Computed values

- Cu2SnO2 (C2/c): r²SCAN mean bond length between the Sn site and its 4 nearest neighbours 2.239 angstrom
- MgCu2SnTe3Se (Cm, No. 8): r²SCAN mean bond length between the Sn site and its 4 nearest neighbours 2.748 angstrom
- SnHfO3 (tin hafnium oxide) (P21/m, No. 11): r²SCAN mean bond length between the Sn site and its 4 nearest neighbours 2.238 angstrom
- SnHgZn3S3Te2 (Cm, No. 8): HSE mean bond length between the Sn site and its 4 nearest neighbours 2.885 angstrom